Calculated properties

Q: What does r2SCAN meta-GGA give for tetragonal perovskite potassium manganese fluoride in I4/mcm (remark: not the ground state)?
A: The total magnetic moment per atom is 1.00 μB per atom.

Q: What does HISS give for PuCl3 in P63/mmc?
A: The total magnetic moment per atom is 1.25 μB per atom.

Task: estimate the WC result for Ta5Nb4 in I4/mmm.
Answer: electronic DOS in a window of about ±0.2 eV centered on the Fermi energy 1.390 states/eV per atom

Q: What does DFT-LDA give for Ni4Zn3 in I4/mmm?
A: The theoretical band-gap energy is 0.00 eV.